First-principles data

formula	space group	theory	volume per atom [Å^3/atom]
KNa2Cu2AgAs2	C2/m	r2SCAN	22
MnFeCo2	P4/mmm	r2SCAN	11
Na9O3(PO4)	I4/m	r2SCAN	14
hexagonal SrZnSi	P63/mmc	r2SCAN	24
rhombohedral CsHf5N6	R-3m	r2SCAN	13
orthorhombic CoSbSe	Pmn21	r²SCAN+rVV10	18
monoclinic Cr8Mn4Si23	C2	r2SCAN	12
tetragonal NaNb8In	P4/nmm	r²SCAN+rVV10	20
triclinic Lu14ZrTe18	P1	r²SCAN+rVV10	29
Pb15TiO17	Pmm2	r²SCAN+rVV10	19
cubic CrCoPt6	Fm-3m	r2SCAN	15
orthorhombic LiSiAsTe	Pca21	r2SCAN	25
monoclinic Li5Ag4CuSc6In4O20	C2/m	r2SCAN	12
VCo2B4	Immm	r2SCAN	8
rhombohedral Ti5Mo2Zn2C6	R3m	r2SCAN	11
tetragonal LiGdSiO4	P4122	r2SCAN	11